Task: estimate the r2SCAN result for RhCu6Au [Immm].
Answer: crystal density 11.17 g/cm^3, energy relative to the most stable decomposition products 36 meV per atom, atomization energy per atom 4.01 eV/atom and D(EF) 0.36 per eV per atom

Q: What does PBEsol give for MAX-phase GaTi2C?
A: The crystal density is 5.52 g/cm^3 and the D(EF) is 0.32 per eV per atom.

Task: estimate the r2SCAN result for Ni2Ba2Br [P-6m2].
Answer: formation energy per atom -0.77 eV/atom

Q: What does r2SCAN give for CsLi2Sb [P63/mmc]?
A: The formation energy per atom is -0.70 eV/atom.

Q: What does r2SCAN give for Sn2Cu2U [P4/nmm]?
A: The magnetic moment is 0.00 μ_B/atom.

Task: estimate the VASP (PBEsol with hybrid band edges) result for GaSb, doped with 10^19.9 cm⁻³ Ge, grown at 575 °C with anion share 0 and 10^−3 bar of hydrogen, annealed at 350 °C.
Answer: decimal logarithm of the hole number density per cubic centimetre 19.89, acceptor depth 0.0104 eV, log10 of the compensating charge concentration in cm⁻³ 17.91 and chemical-potential supersaturation -0.177 eV

Q: What does r2SCAN+rVV10 give for ZrVGe [I4/mmm]?
A: The V/N is 16.8 Å^3/atom.

Task: estimate the r2SCAN+rVV10 result for ZnBa2P2 [Ibam].
Answer: magnetic moment 0.00 μ_B/atom

Q: What does PBEsol give for H in an interstitial position (H_i) in Ir2ThSi2 [I4/mmm]?
A: The binding energy of an extra hydrogen atom to the host lattice is -0.45 eV, the relaxation volume of one H interstitial is 1.9 Å³ and the total magnetic moment of the cell with one extra H atom relative to the pristine cell is 0.00 μB.

Task: estimate the r2SCAN+rVV10 result for pyrite-type Bi2Pt.
Answer: magnetic moment 0.00 μ_B/atom

Q: What does r2SCAN give for AlGdBa2O5 [P21/m]?
A: The V/N is 16.3 Å^3/atom.

Task: estimate the r2SCAN+rVV10 result for Y2Te2S [Immm].
Answer: crystal density 4.99 g/cm^3, energy relative to the most stable decomposition products 70 meV per atom and atomization energy per atom 5.20 eV/atom

Q: What does our DFT code (r2SCAN) give for aluminum-doped 4H-SiC with a doping concentration of 10^20.65 cm⁻³, grown at 2200 °C, an anion share of 1 and a hydrogen pressure of 10^0 bar (remark: hydrogen from H2 or its compound with the anion, whichever gives it the lower chemical potential)?
A: The decimal logarithm of the hole number density per cubic centimetre is 20.65, the log10 dopant solubility [cm^-3] is 20.65 and the chemical-potential supersaturation is -0.00198 eV.

Q: What does r2SCAN give for Ir2Eu2Br [P-6m2]?
A: The {0001} Wulff area fraction is 48 %.

Q: What does r2SCAN give for Pt3Ba (0001) [R-3m]?
A: The surface energy is 0.96 J m-2.

Q: What does B3LYP-D3(BJ) give for SiHMe2(OiPr), 250 °C?
A: The ETS on oxide is 0.81 eV and the reaction energy ΔE on oxide is -0.26 eV.